DFT results

Formula & Symmetry & System & Theory & Remark & Result \\
\hline
In$_2$Te$_5$ & C2/m & ultrathin sheet, 1 layer & HSE06+D3 & - & IP 5.46 eV \\
FeRu$_4$Co$_4$Ni & P4/m & - & BLYP & doubtful: it includes the strain energy of another functional's geometry & excess enthalpy over a mechanical mixture of P4/m Fe$_5$Co$_4$Ni and P4/m Ru$_5$Co$_4$Ni 68.17 meV/atom \\
BaCaPt & P4/nmm & (100) surface, 4.7 Å film & r2SCAN+rVV10 & - & WF 2.34 eV \\
Nb$_2$AlC MAX phase & - & point defect Mg$_\text{Al}$, 25% Mg & r2SCAN+D3(BJ)-ATM+SOC & - & density of states within about 0.4 eV of the Fermi energy 0.404 states/eV per atom \\
ordered W$_{0.25}$Mo$_{0.75}$Se$_{1.75}$Te$_{0.25}$ & Pm & - & r2SCAN+rVV10 & - & lattice parameter a 5.768 Å; cell length b 3.332 Å; c-axis lattice parameter 13.31 Å \\
Mg25Mn2Se27 & I-4m2 & middle pair & HLE16 & - & total spin moment per cell 10 Bohr magnetons; largest local magnetic moment (spin contribution) 4.576 Bohr magnetons \\
BeHg$_5$Te$_6$ & Cm & (010) surface, 6.7 Å film & SCAN & - & CBM depth below vacuum 4.07 eV \\
Ca$_3$SnF$_2$ & Cmcm & point defect V$_\text{Sn}$ (q = 0), 24-atom cell, from the pure elements & DFT-PBEsol & - & energy of formation 3.73 eV \\
HfPd$_4$Au$_4$ & I4/mmm & (001) surface, 7.8 Å film & PET-OMat-S (machine-learned potential) & - & surface energy per unit area 1.41 J/m^2 \\
Cu$_2$GeSTe$_2$ & Cm & point defect V$_\text{Ge}$ (q = 0), 30-atom cell & DFT-HSE06 & - & density of states within about 0.4 eV of the Fermi energy 0.325 states/eV per atom \\
Y$_3$InO & P6$_3$/mmc & point defect V$_\text{O}$ (q = 0), 30-atom cell, from the pure elements & TM & doubtful: it includes the strain energy of another functional's geometry & energy of formation 6.26 eV \\
Mg6MnGa2 & P-62m & (10-10) surface, 13.9 Å film & DFT-PBEsol & not the ground state & WF 3.87 eV \\
Fe2TlSe2 & I4/mmm & Cu substituting for Fe, 1 in 10 & MACE-MPA-0 (machine-learned potential) & - & ΔE$_{sub}$ -0.07 eV \\
Pd$_4$P & I4$_1$/a & (001) surface, 11.1 Å film & DFT-HSE06 & - & WF 4.46 eV \\
Co2AuCuSn4 & P-3m1 & - & DFT-PBEsol & - & atomic volume 18.1 Å^3/atom \\
Au$_7$Al$_5$ & C2/m & point defect Ag$_\text{Au}$ (next to 4 Al and 9 Au), 1 in 21 & r2SCAN+SOC & - & density of states within about 0.4 eV of the Fermi energy 0.255 states/eV per atom \\